1. amorphous SiO2 with 4.1 OH per 100 Å² of surface, reaction O-H* + HfCl4 → O-HfCl3* + HCl at a full inhibitor layer of (dimethylamino)trimethylsilane (bound by SiMe3(NMe2) + H* → SiC3H9* + C2H7N; 2.8 per nm²), 1.45 nm² supercell, gas pressure 10 Pa: transition-state theory on r²SCAN+rVV10 (remark: not checked against measurements; one patch of a glass that a learned potential made; the slab has a lower form; with estimated vibrations) log10 of the net turnover frequency in s⁻¹ at 150 °C, neglecting competing reactions -9.5, log10 of the net turnover frequency in s⁻¹ at 250 °C, neglecting competing reactions -7.9, log10 of the net turnover frequency in s⁻¹ at 350 °C, neglecting competing reactions -6.8